DFT results

## monoclinic Cu3Pt [C2/m, monoclinic], (0 1 0)-oriented surface, 8.1 Å film
r²SCAN+rVV10 results
work function: 4.7 eV

## PdNiSi2 [Pmm2], (110) surface, 6.8 Å film
LDA results
work function: 5.1 eV